[r²SCAN+rVV10//rev-vdW-DF2] adsorbed Si2 on Ru(0001) (remark: the same calculation in rev-vdW-DF2 missed its lab check; an adsorbate's atoms are at most weakly bonded to each other): formation energy relative to SiH4(g) and H2(g) = -2.38 eV
[r²SCAN+rVV10//rev-vdW-DF2] adsorbed SiF3 on Mo(321) (remark: the same calculation in rev-vdW-DF2 missed its lab check): formation energy relative to HF(g), SiH4(g) and H2(g) = -5.81 eV